Benchmark for UPtIn (P-62m)

### Net moment
| source | value | notes |
|---|---|---|
| BLYP+SOC | 0.618 μB/atom | calculated |
| DFT-LDA | 0.689 μB/atom | calculated |
| hybrid DFT (HSE06) | 0.722 μB/atom | calculated |
| DFT (PBEsol) | 0.719 μB/atom | calculated |
| optB88-vdW | 0.72 μB/atom | calculated |
| DFT (r2SCAN) | 0 μB/atom | calculated |
| MS0 | 0.802 μB/atom | calculated |
| experiment | 0.0833 μB | saturation moment per atom, Fe2P type, polycrystal, 4.2 K, spontaneous moment |

### Lattice constant c
| source | value | notes |
|---|---|---|
| DFT (PBEsol) | 4.128 Å | calculated |
| experiment | 4.055 Å | Fe2P type |
| experiment | 4.058 Å | Fe2P type |

### Lattice constant a
| source | value | notes |
|---|---|---|
| DFT (PBEsol) | 7.259 Å | calculated |
| experiment | 7.413 Å | Fe2P type |
| experiment | 7.405 Å | Fe2P type |